glassy InGaZnO4, O atom (bonded to 2 Ga and 1 Zn; 3.44 Å from the defect) at an O vacancy (charge +2; the missing O was bonded to 2 Ga and 1 Zn; nearest metals Ga at 2.3 Å, Zn at 2.6 Å, Ga at 3.0 Å, Ga at 3.4 Å and Zn at 3.4 Å) by r2SCAN meta-GGA (remark: such values missed their lab check; a learned potential made the glass) → quadrupole coupling C_Q of ¹⁷O 6.03 MHz, field-gradient asymmetry η 0.18